Compound  Symmetry  Theory  Remark  Result  lab value
I-42d CuGaS2(110) on I4/mmm Rb2CaH4(001)  -  r2SCAN+rVV10  -  interface separation energy 0.459 J/m²; shortest distance across the interface 1.58 Å; interface dipole barrier 1.55 eV  -
Au(111)/β-YF3-type YF$_{3}$(010) interface  -  r2SCAN+rVV10  -  film–substrate separation 2.77 Å  -
Nb$_{4}$N$_{5}$(001) (I4/m) grown on Cu(100) (Fm$\bar{3}$m)  -  r2SCAN+rVV10  -  interface separation energy 1.88 J/m²; shortest distance across the interface 2.00 Å; work function difference (Nb$_{4}$N$_{5}$ minus Cu) -1.51 eV  -
ScNbO$_{4}$(010) (P2/c) covered by TaC(100) (Fm$\bar{3}$m)  -  r2SCAN+rVV10 with HSE06 band edges  this method failed a lab check: a barrier's change between two metals on one substrate  E$_{c}$ − E$_{F}$ at the interface 0.463 eV; E$_{F}$ − E$_{v}$ at the interface 4.67 eV  -
TiSi$_{2}$(021) (Cmcm) grown on Cu(110) (Fm$\bar{3}$m), lattice match 3  -  r2SCAN+rVV10  -  interface separation energy 2.99 J/m²; shortest distance across the interface 2.24 Å; work function difference (TiSi$_{2}$ minus Cu) 0.362 eV  -
V$_{2}$AlC(0001) (P6$_{3}$/mmc) grown on Pa(110) (I4/mmm)  -  r2SCAN+rVV10  -  interface separation energy 4.39 J/m²; shortest distance across the interface 2.54 Å; work function difference (V$_{2}$AlC minus Pa) 1.43 eV  -
CsS(011) (Immm) grown on YVO$_{4}$(100) (I4$_{1}$/amd)  -  r2SCAN+rVV10  -  interface separation energy 0.300 J/m²; shortest distance across the interface 2.98 Å; interface dipole barrier -1.66 eV  -
ThIr$_{5}$(0001) (P6/mmm) grown on Bi(0001) (R$\bar{3}$m)  -  r2SCAN+rVV10  -  interface separation energy 2.57 J/m²; shortest distance across the interface 2.68 Å; work function difference (ThIr$_{5}$ minus Bi) 1.40 eV  -
Mg(0001) (P6$_{3}$/mmc) grown on PbTiO$_{3}$(100) (P4mm)  -  r2SCAN+rVV10  this method failed a lab check: work of separation  interface separation energy 1.18 J/m²  -
YPO$_{4}$(110) (I4$_{1}$/amd) covered by Ag(111) (Fm$\bar{3}$m)  -  r2SCAN+rVV10 with HSE06 band edges  this method failed a lab check: a barrier's change between two metals on one substrate  E$_{c}$ − E$_{F}$ at the interface 3.27 eV; E$_{F}$ − E$_{v}$ at the interface 4.60 eV  -
tetragonal Ge$_{5}$La$_{8}$S  I$\bar{4}$  r2SCAN  -  ΔH$_{f}$ -1.12 eV atom⁻¹  -
ZnSe(110) (F$\bar{4}$3m) grown on Sb$_{2}$Se$_{3}$(101) (Pnma), lattice match 2  -  r2SCAN+rVV10  -  interface separation energy 0.262 J/m²; shortest distance across the interface 2.63 Å; interface dipole barrier 0.531 eV  -
Bi$_{4}$Ge$_{3}$O$_{12}$(100) (I$\bar{4}$3d) grown on K$_{2}$HgO$_{2}$(001) (I4/mmm)  -  r2SCAN+rVV10  -  interface separation energy 0.428 J/m²; shortest distance across the interface 2.22 Å; interface dipole barrier 1.40 eV  -
Ga$_{2}$O$_{3}$(01$\bar{1}$2) (R$\bar{3}$c)/HfO$_{2}$(110) (Fm$\bar{3}$m) stack  -  r2SCAN+rVV10 with HSE06 band edges  -  valence band step from HfO$_{2}$ to Ga$_{2}$O$_{3}$ -0.704 eV; conduction band step from HfO$_{2}$ to Ga$_{2}$O$_{3}$ -1.50 eV  the interface of Ga2O3 with HfO2: valence band offset 0.5 eV (HfO2's edge is the higher, Ga2O3 is beta phase), conduction band offset 1.3 eV (HfO2's edge is the higher, ALD film on (-201) Ga2O3, Fowler-Nordheim tunnelling)
BaAl$_{2}$O$_{4}$(0001) (P6$_{3}$22) grown on MoSe$_{2}$(0001) (P6$_{3}$/mmc)  -  r2SCAN+rVV10  -  interface separation energy 0.431 J/m²; shortest distance across the interface 2.90 Å; interface dipole barrier 0.424 eV  -
SrZnF$_{4}$(001) (I4$_{1}$/a)/MgAs$_{4}$(101) (P4$_{1}$2$_{1}$2) stack  -  r2SCAN+rVV10 with HSE06 band edges  -  valence band step from MgAs$_{4}$ to SrZnF$_{4}$ -5.08 eV; conduction band step from MgAs$_{4}$ to SrZnF$_{4}$ 1.17 eV  -
hexagonal Hf$_{2}$NZn  P6$_{3}$/mmc  r2SCAN, harmonic  -  min ω$_{opt}$(Γ) (r2SCAN, < 0 if imaginary) 48 cm-1; r2SCAN wavenumber of the highest optical mode at Γ excluding the non-analytical term 542 cm-1; ω$_{min}$ at cell-doubling q-points (r2SCAN, negative if imaginary) 31 cm-1; largest imaginary phonon frequency (r2SCAN, given as negative, 0 if none) 0 cm-1; highest phonon frequency calculated with r2SCAN 557 cm-1; phonon DOS centroid (r2SCAN) 226 cm-1  -
beta-strontium hafnium sulfide  -  r2SCAN  -  volume per atom 23.3 Å3/atom  -
In(101) (I4/mmm) grown on HgIn(01$\bar{1}$2) (R$\bar{3}$m)  -  r2SCAN+rVV10  -  interface separation energy 1.02 J/m²; shortest distance across the interface 2.94 Å; work function difference (In minus HgIn) -0.0308 eV  -
Nb$_{3}$Te$_{4}$(10$\bar{1}$0) (P6$_{3}$/m) grown on LiTl(100) (Pm$\bar{3}$m)  -  r2SCAN+rVV10  -  interface separation energy 1.10 J/m²; shortest distance across the interface 2.60 Å; work function difference (Nb$_{3}$Te$_{4}$ minus LiTl) 0.893 eV  -
ScNiSb(110) (F$\bar{4}$3m) covered by Nb$_{3}$Te(110) (Pm$\bar{3}$n)  -  r2SCAN+rVV10 with HSE06 band edges  this method failed a lab check: a barrier's change between two metals on one substrate  E$_{c}$ − E$_{F}$ at the interface 0.283 eV; E$_{F}$ − E$_{v}$ at the interface 0.0775 eV  -
Na$_{2}$O(110) (Fm$\bar{3}$m) covered by TbAs(100) (Fm$\bar{3}$m)  -  r2SCAN+rVV10 with HSE06 band edges  this method failed a lab check: a barrier's change between two metals on one substrate; 4f levels left out  E$_{c}$ − E$_{F}$ at the interface 0.306 eV; E$_{F}$ − E$_{v}$ at the interface 3.29 eV  -
W(111)–SnSe monolayer interface  -  r2SCAN+rVV10 with HSE06 band edges  the sheet didn't stay whole; this method failed a lab check: a barrier's change between two contacts, against spectra  E$_{c}$ − E$_{F}$ at the interface 0.685 eV; E$_{F}$ − E$_{v}$ at the interface 0.860 eV  -
Pm-3m MgAu(111) on C2/c LaNbO4(22-1)  -  r2SCAN+rVV10  this method failed a lab check: work of separation  interface separation energy 1.06 J/m²  -
YSi$_{2}$(001) (I4$_{1}$/amd) grown on LaCuOSe(101) (P4/nmm), lattice match 3  -  r2SCAN+rVV10  this method failed a lab check: work of separation  interface separation energy 1.27 J/m²  -
In(001) (I4/mmm) grown on Fe$_{3}$Al$_{2}$Si$_{4}$(010) (Cmcm), lattice match 3  -  r2SCAN+rVV10  -  interface separation energy 2.07 J/m²; shortest distance across the interface 2.65 Å; work function difference (In minus Fe$_{3}$Al$_{2}$Si$_{4}$) 0.0123 eV  -
Fm-3m CoSi2(110) on Pnma GdGaO3(100)  -  r2SCAN+rVV10  -  shortest distance across the interface 1.74 Å; interface dipole barrier 1.58 eV  -
Sm$_{2}$O$_{2}$Se(01$\bar{1}$1) (P$\bar{3}$m1) grown on SrTiO$_{3}$(100) (Pm$\bar{3}$m)  -  r2SCAN+rVV10  -  interface separation energy 1.48 J/m²; shortest distance across the interface 1.98 Å; interface dipole barrier -0.302 eV  -
TiSe(10$\bar{1}$0) (P6$_{3}$/mmc) grown on Ru(10$\bar{1}$0) (P6$_{3}$/mmc)  -  r2SCAN+rVV10  -  interface separation energy 3.36 J/m²; shortest distance across the interface 2.37 Å; work function difference (TiSe minus Ru) -0.925 eV  -
Pt(111) (Fm$\bar{3}$m) grown on YNi$_{2}$(110) (Fd$\bar{3}$m), lattice match 4  -  r2SCAN+rVV10  -  interface separation energy 4.41 J/m²; shortest distance across the interface 2.38 Å; work function difference (Pt minus YNi$_{2}$) 2.08 eV  -
GaSb/In$_{0.4375}$Al$_{0.5625}$As$_{0.5}$Sb$_{0.5}$ heterostructure on a (001) GaSb substrate  -  HSE06 + spin-orbit coupling  -  conduction band step from GaSb to In$_{0.4375}$Al$_{0.5625}$As$_{0.5}$Sb$_{0.5}$ 0.0241 eV; valence band step from In$_{0.4375}$Al$_{0.5625}$As$_{0.5}$Sb$_{0.5}$ to GaSb 0.504 eV; calculated band gap of GaSb 0.589 eV; calculated band gap of In$_{0.4375}$Al$_{0.5625}$As$_{0.5}$Sb$_{0.5}$ 1.12 eV  -
GeSn (Sn fraction 0.125)/SiGe (Ge fraction 0.71875) heterostructure on a (001) Si$_{0.5}$Ge$_{0.5}$ substrate  -  HSE06 + spin-orbit coupling  -  conduction band step from Ge$_{0.875}$Sn$_{0.125}$ to Si$_{0.28125}$Ge$_{0.71875}$ 0.0273 eV; valence band step from Si$_{0.28125}$Ge$_{0.71875}$ to Ge$_{0.875}$Sn$_{0.125}$ 0.549 eV; calculated band gap of Si$_{0.28125}$Ge$_{0.71875}$ 0.870 eV  -